First-principles data

Ir2AuZn3 in P4/mmm; HSE06; computed band gap: 0.00 eV
B2 Ga1 In1 N4 in I-42m, at a pressure of 3 GPa; PBEsol; computed band gap: 2.01 eV